Simulation summary

tetragonal HfZrNb2Si2 (100) [I4mm], 7.6 Å film / vdW-DF3-opt1 / calculated band gap: 0.0 eV
trigonal KCrS2 (10-10) [P-3m1], 12.4 Å film / hybrid DFT (HSE06) / calculated band gap: 1.9 eV
monoclinic La2AlSi [P21/m] / DFT (LDA) / calculated band gap: 0.0 eV
monoclinic Y3Ag2Si4 [C2/m] / hybrid DFT (HSE06) / calculated band gap: 0.0 eV
monoclinic Si8C6SnGe [Pm] / SCAN / calculated band gap: 0.0 eV
rhombohedral InSb2Se [R3m], two-dimensional crystal, 2 layers / HSEsol / calculated band gap: 0.0 eV
tetragonal In5PAs4 (110) [I4/mmm], 11.2 Å film / DFT (PBEsol) / calculated band gap: 0.0 eV
ZrNb2C3 [Immm], (010) surface, 9.0 Å film / hybrid DFT (HSE06) / calculated band gap: 0.0 eV
KAsF6 [C2/m], (001) surface, 12.6 Å film / DFT (LDA) / calculated band gap: 5.5 eV
InGaAs2 [Amm2], (010) surface, 8.2 Å film / hybrid DFT (HSE06) / calculated band gap: 0.0 eV [measured: Ga0.5In0.5As (alloy): band gap 0.8 eV (polycrystal, 100 K, direct, n = 5e16 to 2.5e18 cm-3, photoconductivity)]
tetragonal Ta4PtNi (101) [P4/mcc], 3.9 Å film / r2SCAN+rVV10 / calculated band gap: 0.0 eV
orthorhombic MoCr (010) [Cmmm], 10.7 Å film / optB86b-vdW / calculated band gap: 0.0 eV